Within RPBE at r2SCAN's lattice, the Se vacancy complexed with a N substitutional on Se in sphalerite ZnSe (charge state +1, Cs symmetry) (remark: the structure may be metastable in r2SCAN) is found to have a mean distance from N to 4 Zn neighbours (for the defect's N, 64-site cell, one k-point) of 1.965 Å.